Formula	Space group	Case	Theory	Result
monoclinic YLuO3	Cm	N_O (site 7 of 9), 1/18 substitution	r2SCAN+D3(BJ)-ATM	ΔE_sub 5.8 eV
orthorhombic ZrMoGe (010) surface	Pnma	film 3.5 angstroms in thickness	PBEsol	density of electronic states g(E) within roughly 0.2 eV on either side of the Fermi level 0.715 states/eV per atom